DFT results

We ran hybrid DFT (HSE06) on K2NaGaP2 (Ibam) and found that its computed Eg^dir is 2.26 eV and its computed band gap with SOC is 2.26 eV. When HfTiIr₂ (P4/mmm) is calculated with DFT (r2SCAN), the computed E_gap is 0.00 eV. When HfNi3 (P63/mmc) is calculated with DFT (r2SCAN), the ⟨ε2^inter⟩ (800–2500 nm) is 32. When InIBr₄ (C2/c) is calculated with r2SCAN+rVV10, the conduction-band effective mass at 8° from the a axis is 1.2 mₑ, the electron effective mass me* along the b direction is 4.6 mₑ and the me* at 8° from the ab-plane normal is 4.6 mₑ. When Ba₂NpCmO₆ (C2/m) is calculated with r2SCAN+U, the volume per atom is 17.0 A^3/atom. We ran r2SCAN + spin-orbit coupling on cubic CsPbBr₃ and found that its spin-splitting energy ΔE (VB) is 0.00 meV, its α (VB spin splitting) is 0.00 eV Å, its ΔSO (conduction band) is 1.68 eV, its spin-orbit-induced spin splitting in the conduction band is 0.00 meV and its spin-splitting parameter α of the conduction band is 0.00 eV Å. When PtC10N2H8Br2Cl2 (P-1) is calculated with r2SCAN+rVV10, the Br quadrupolar coupling magnitude is 581 MHz, the highest NQR transition frequency for Br is 291 MHz, the chlorine electric field gradient (Vzz) is 20.5 ×10²¹ V/m², the asymmetry parameter of the electric field gradient at Cl is 0.01, the Cl quadrupolar coupling magnitude is 40.6 MHz and the highest NQR transition frequency for Cl is 20.3 MHz. We ran DFT (r2SCAN) on LaSc₃Co (Pm-3m) and found that its wavelength at the reflectance minimum is 720 nm and its R_min at the reflectivity dip is 45 %. We ran DFT (r2SCAN) on ErFe2Si2 (I4/mmm) and found that its real part of the relative permittivity at 633 nm is 1.6 and its dielectric loss factor ε″ at 633 nm wavelength is 15. When Re₄O₉Cl₈ (P-1) is calculated with r2SCAN+rVV10, the electron effective mass at 9° from [110] is 19 mₑ and the electron effective mass at 8° from [1−10] is 25 mₑ. We ran DFT (r2SCAN) on Zr₂PtP (P2₁/m) and found that its plasma frequency ωp is 2.93 eV, its Fermi velocity vF (rms) is 3.70 ×10⁵ m/s, its resistivity–mean free path product (ρλ) is 23.5 ×10⁻¹⁶ Ω m², its smallest intraband plasma frequency is 1.90 eV, its maximum plasma energy ħω_p is 4.14 eV and its ρλ product along the best axis is 13.1 ×10⁻¹⁶ Ω m². We ran DFT (r2SCAN) on BaAuZn₂Ga (Imm2) and found that its CIE 1976 lightness is 84, its a* (CIELAB colour) is 3, its CIELAB b* is 2 and its chroma C* is 4. When AgAu5Al2 (Immm) is calculated with DFT (r2SCAN) (remark: metallic, and in good metals electrons carry most of the heat), the B/G ratio is 5.18, the compressional wave velocity is 3.28 km s⁻¹, the transverse acoustic velocity is 1.29 km s⁻¹, the mean sound speed is 1.46 km s⁻¹, the Debye temp. is 168 K and the minimum lattice thermal conductivity is 0.49 W/(m·K). We ran DFT (r2SCAN) on Ni₃Ir (P6₃/mmc) and found that its average atomic basin volume of nickel from Bader analysis is 10.1 Å³ and its average atomic basin volume of iridium from Bader analysis is 16.2 Å³. When MgSn₃ (P6₃/mmc) is calculated with DFT (r2SCAN), the density of states at the Fermi level with spin-orbit coupling is 0.49 per eV per atom. When Zn2MnPd2O8 (C2/m) is calculated with hybrid DFT (HSE06), the computed Eg^dir is 2.80 eV.